DFT results

| formula | space group | system | functional | remark | result |
|---|---|---|---|---|---|
| YCo₂AlC (100) | Cmcm, No. 63 | t_film = 5.7 Å | HSE12s | doubtful: it includes the strain energy of another functional's geometry | γ_surf 2.2 J/m² |
| SnSTe | R3m | neutral S vacancy (site 2 of 2), 24-atom cell | PBEsol | - | N(E) within ~0.4 eV of E_F 0.361 states/eV per atom |
| Ti₉Al₃CN₂ | P-3m1, No. 164 | - | LDA | - | calculated VBM–CBM gap 0.0 eV |
| ordered BaIn₀.₅Ga₁.₅Ge₂ | P-4m2, No. 115 | - | LDA | - | N(E) within ~0.4 eV of E_F 0.380 states/eV per atom |
| RuCuAl | F-43m, No. 216 | molybdenum substituting for ruthenium (MoRu), 6.25% Mo-doped | PBEsol | doubtful: the moment doesn't fit the electron count, so bands are partly filled on this k-mesh | calculated energy gap between occupied and unoccupied states 0.000 eV |
| BaGaGeH (11-20) | P3m1, No. 156 | t_film = 10.8 Å | HISS+SOC | - | EA 2.9 eV |
| PdCu2In | P4/mmm | neutral Pd-on-In antisite, 32-atom cell | HSEsol | - | N(E) within ~0.4 eV of E_F 0.269 states/eV per atom |
| wolframite-type nickel tungstate (010) | - | t_film = 16.9 Å | r2SCAN+rVV10 | not the ground state; doubtful: it includes the strain energy of another functional's geometry | γ_surf 1.4 J/m² |
| MgZrSb | I4/mmm, No. 139 | - | r²SCAN | - | cell volume per atom 24 Å³ per atom |
| zirconium monosulfide | P4/nmm, No. 129 | tungsten substituting for zirconium (WZr), 1 out of 16 | r2SCAN+SOC | - | N(E) within ~0.4 eV of E_F 0.481 states/eV per atom |
| HfMo₃Se₂Te₆ | P3m1, No. 156 | antimony substituting for tellurium (SbTe) (site 6 of 6), 1 out of 24 | OFR2 | - | N(E) within ~0.4 eV of E_F 0.251 states/eV per atom |
| MnSe₂O₅ (001) | C2/c, No. 15 | t_film = 12.7 Å | PBEsol | - | magnetization M 0.6 Bohr magnetons per atom |